Simulation summary

| Crystal | Space group | System | Method | EA [eV] |
|---|---|---|---|---|
| ZrSnO4 | C2/c | (110) face, slab thickness = 9.2 Å | DFT (PBEsol) | 3.41 |